Simulation summary

MoRu(11-20) slab (space group P-6m2, hexagonal), film 8.3 angstroms in thickness by PBE => surface formation energy 2.59 J m-2
willemite-II Si3N4, C_N defect, 1 in every 16 substituted by PBE => net spin magnetic moment per cell 0.999 μ_B, maximum local spin moment 0.346 μ_B
alpha-SnO (space group P4/nmm, tetragonal), sheet, 2L by LDA => cleaving energy 0.51 J m-2
HfO2 (space group P4_2/nmc, tetragonal), F_O defect, 25% F doping, +0.5% biaxial strain in the (001) plane by PBEsol => unit cell dimension a 3.570 Å, c 5.158 Å, doped-site bond distance d_avg, averaged over the 2 nearest neighbours 2.244 Å, relative change in mean atomic volume 0.736 %
orthorhombic BaF2 (space group Pnma), (001) surface, 16.0 Å film by PBEsol => electron affinity χ 0.87 eV
B1 KI, neutral Vac_K defect, potassium-rich, 32 atoms/cell by LDA (remark: doubtful: it includes the strain energy of another functional's geometry) => E_f 4.86 eV
ordered Cu3Sn0.5Si0.5 (space group Pmm2, orthorhombic) by PBE => volume 13.4 Å^3/atom
BiSb3SeTe5, neutral Vac_Te defect (site 2 of 5) in a sheet, 20-site supercell by r2SCAN (remark: doubtful) => electron affinity χ 4.39 eV